the Sc₂Mg₂PtAuZn₂ (112) surface (space group P-4m2) (terminated by Sc₂Mg₂PtAuZn₂ over Sc₂Mg₂PtAuZn₂) was studied in DFT (r2SCAN), where its average surface stress (f_xx + f_yy)/2 (positive in tension) equals 1.6 N/m.
the wurtz-stannite Ag₂CdSiS₄ (110) surface (terminated by Cd over S) was studied in DFT (r2SCAN), where its average surface stress (f_xx + f_yy)/2 (positive in tension) equals -0.1 N/m.
Within r²SCAN+rVV10, the CdI2-type magnesium iodide (10-10) surface (terminated by I over Mg) is found to have an average surface stress (f_xx + f_yy)/2 (positive in tension) of 0.3 N/m.
Within DFT (r2SCAN), the CaY₄Ag₅ (101) surface (space group P4/mmm) (terminated by YAg over YAg and CaAg) is found to have an average surface stress (f_xx + f_yy)/2 (positive in tension) of 0.5 N/m.